Within r2SCAN+rVV10, triclinic C₁₆H₃₂Co₃N₆O₁₆S₂ in P-1, #2 is found to have a zz component of the S electric-field-gradient tensor in its principal axis system of -1.20 ×10²¹ V/m², a S-site field-gradient asymmetry parameter of 0.99, an absolute value of eQV_zz/h at the sulfur nucleus of 2.02 MHz and a highest nuclear quadrupole resonance frequency of sulfur of 1.16 MHz.
orthorhombic YAg₇Zn₅ in Imm2, #44 was studied in DFT-r2SCAN, where its zz component of the Y electric-field-gradient tensor in its principal axis system equals -1.34 ×10²¹ V/m² and its Y-site field-gradient asymmetry parameter equals 0.45.
Within DFT-r2SCAN, orthorhombic La₂Ru₃Si₅ in Ibam, #72 is found to have a zz component of the La electric-field-gradient tensor in its principal axis system of 3.70 ×10²¹ V/m², a La-site field-gradient asymmetry parameter of 0.87, an absolute value of eQV_zz/h at the lanthanum nucleus of 18.5 MHz and a highest nuclear quadrupole resonance frequency of lanthanum of 3.63 MHz.
tetragonal RaHAt in P4/nmm, #129 was studied in r2SCAN+rVV10, where its zz component of the Ra electric-field-gradient tensor in its principal axis system equals 11.2 ×10²¹ V/m², its Ra-site field-gradient asymmetry parameter equals 0.00, its zz component of the H electric-field-gradient tensor in its principal axis system equals -0.061 ×10²¹ V/m², its H-site field-gradient asymmetry parameter equals 0.00, its absolute value of eQV_zz/h at the hydrogen nucleus equals 0.0042 MHz and its highest nuclear quadrupole resonance frequency of hydrogen equals 0.0032 MHz.
tetragonal BaMg₂Ge₂ in P4/nmm, #129 was studied in DFT-r2SCAN, where its zz component of the Ba electric-field-gradient tensor in its principal axis system equals 3.09 ×10²¹ V/m², its Ba-site field-gradient asymmetry parameter equals 0.00, its absolute value of eQV_zz/h at the barium nucleus equals 17.6 MHz and its highest nuclear quadrupole resonance frequency of barium equals 8.81 MHz.
orthorhombic BaCuScTeS₂ in Cmcm, #63 was studied in r2SCAN+rVV10, where its zz component of the Te electric-field-gradient tensor in its principal axis system equals 6.15 ×10²¹ V/m², its Te-site field-gradient asymmetry parameter equals 0.61, its zz component of the S electric-field-gradient tensor in its principal axis system equals 3.18 ×10²¹ V/m², its S-site field-gradient asymmetry parameter equals 0.76, its absolute value of eQV_zz/h at the sulfur nucleus equals 5.33 MHz and its highest nuclear quadrupole resonance frequency of sulfur equals 2.91 MHz.
Within DFT-r2SCAN, BaNi5Si2 in Immm is found to have a zz component of the Ba electric-field-gradient tensor in its principal axis system of -14.9 ×10²¹ V/m², a Ba-site field-gradient asymmetry parameter of 0.84, an absolute value of eQV_zz/h at the barium nucleus of 85.2 MHz, a highest nuclear quadrupole resonance frequency of barium of 47.3 MHz, a zz component of the Si electric-field-gradient tensor in its principal axis system of 0.77 ×10²¹ V/m² and a Si-site field-gradient asymmetry parameter of 0.49.
Within DFT-r2SCAN, Ag2Hf3OF12 in R-3m is found to have a zz component of the Hf electric-field-gradient tensor in its principal axis system of -17.2 ×10²¹ V/m², a Hf-site field-gradient asymmetry parameter of 0.64, an absolute value of eQV_zz/h at the hafnium nucleus of 1404 MHz, a highest nuclear quadrupole resonance frequency of hafnium of 288 MHz, a zz component of the O electric-field-gradient tensor in its principal axis system of -0.067 ×10²¹ V/m² and an O-site field-gradient asymmetry parameter of 0.00.
TlGeON in Pca21 was studied in r2SCAN+rVV10, where its zz component of the O electric-field-gradient tensor in its principal axis system equals 8.49 ×10²¹ V/m², its O-site field-gradient asymmetry parameter equals 0.18, its absolute value of eQV_zz/h at the oxygen nucleus equals 5.26 MHz, its highest nuclear quadrupole resonance frequency of oxygen equals 1.57 MHz, its zz component of the N electric-field-gradient tensor in its principal axis system equals -5.56 ×10²¹ V/m² and its N-site field-gradient asymmetry parameter equals 0.06.
Within r2SCAN+rVV10, monoclinic Na₅LiBr₆ in C2/m, #12 is found to have a zz component of the Li electric-field-gradient tensor in its principal axis system of -0.01 ×10²¹ V/m², a Li-site field-gradient asymmetry parameter of 0.24, an absolute value of eQV_zz/h at the lithium nucleus of 0.010 MHz and a highest nuclear quadrupole resonance frequency of lithium of 0.005 MHz.
Within DFT-r2SCAN, monoclinic Ba₂Pd₆GeTe in C2/m, #12 is found to have a zz component of the Ba electric-field-gradient tensor in its principal axis system of 3.81 ×10²¹ V/m², a Ba-site field-gradient asymmetry parameter of 0.93, an absolute value of eQV_zz/h at the barium nucleus of 21.8 MHz, a highest nuclear quadrupole resonance frequency of barium of 12.4 MHz, a zz component of the Ge electric-field-gradient tensor in its principal axis system of -10.2 ×10²¹ V/m² and a Ge-site field-gradient asymmetry parameter of 0.73.
monoclinic PdCuGe in C2/m, #12 was studied in DFT-r2SCAN, where its zz component of the Pd electric-field-gradient tensor in its principal axis system equals -2.89 ×10²¹ V/m², its Pd-site field-gradient asymmetry parameter equals 0.65, its absolute value of eQV_zz/h at the palladium nucleus equals 46.1 MHz, its highest nuclear quadrupole resonance frequency of palladium equals 12.9 MHz, its zz component of the Cu electric-field-gradient tensor in its principal axis system equals 1.31 ×10²¹ V/m² and its Cu-site field-gradient asymmetry parameter equals 0.51.